DFT results

Task: estimate the optB86b-vdW result for BaZnSi in P63/mmc.
Answer: average DOS within approximately ±0.2 eV of the Fermi level 0.295 states/eV per atom

Task: estimate the GGA-PBEsol result for LiIrS2 in P-3m1.
Answer: volume 16 Å³/atom

Q: What does mBEEF give for ordered In0.5Al0.5P0.75Sb0.25 in R3m?
A: The volume is 25 Å³/atom.

Task: estimate the GGA-PBEsol result for LaPtGa3 in I4mm.
Answer: wavenumber of the lowest-lying optical phonon at the Brillouin zone centre (negative if imaginary) 64.85 cm-1, phonon-limited in-plane resistivity ρ_ab at 300 K 25.93 μΩ·cm, phonon resistivity ρ_ph parallel to c at T = 300 K 35.19 μΩ·cm, λ_e-ph 0.508 and 300 K electron mean free path 6.073 nm

Task: estimate the HSE result for ZrPdAl2 in Cmcm.
Answer: calculated bandgap energy 0.0 eV

Q: What does HSE give for Be4CdTe5 in I-4m2 (+1.6% [001] uniaxial strain)?
A: The unit cell dimension a is 4.055 Å, the cell parameter along the c axis is 30.11 Å, the theoretical density is 5.276 g/cm^3, the average nearest-neighbour interatomic distance is 2.493 Å, the smallest first-neighbour distance of beryllium is 2.451 Å and the distance from Be to its farthest first-shell neighbor is 2.470 Å.

Task: estimate the r²SCAN+D3(BJ) result for Br3F in Cmc21 (under an applied pressure of 6 GPa) (remark: without LO-TO splitting).
Answer: highest Γ-point phonon frequency 378 cm-1

Q: What does GGA-PBEsol give for In3SbSe2 in I4/mmm (+2.4% [110] uniaxial strain)?
A: The volume is 26 Å³/atom.

Q: What does TPSSh give for ordered CdSe0.25Te0.75 in Pm (under biaxial strain of -0.5% in the (001) plane)?
A: The calculated bandgap energy is 1.3 eV.

Task: estimate the GGA-PBEsol result for K3SbS2Se2 in Fmm2.
Answer: orientationally averaged electronic relative permittivity ε_r,∞ 4.476 and static refractive index n(0) averaged over directions 2.115

Q: What does GGA-PBEsol give for MgBeZn2O4 in I-42m?
A: The compression modulus is 154 GPa.

Task: estimate the HISS result for Cd2SnPbBi4 in I-4.
Answer: calculated bandgap energy 0.0 eV